crystal & space group & theory & result \\
\hline
Y2FeSn6 & Cmmm & r2SCAN & E_f -0.38 eV atom⁻¹ \\
Al2(Se2O5)(SeO3)2 & Pc & r2SCAN & electronic band gap at the r2SCAN level without SOC 3.67 eV \\